Calculated properties

[r2SCAN] CdInSbS (R3m), (112̄0) surface plane, 11.0 Å film: ionization energy = 5.14 eV
[HSE06] K₂Pd₂CoS₄ (Fmmm), (110) surface plane, 5.3 Å film: ionization energy = 3.69 eV
[r2SCAN] MgCd₂STe₂ (Imm2), (010) surface plane, 19.9 Å film: ionization energy = 5.78 eV
[HSE06@PBE] ordered In₀.₇₅Ga₀.₂₅Se₀.₅S₀.₅ (Pm), freestanding sheet, 1 layer (remark: doubtful): ionization energy = 6.63 eV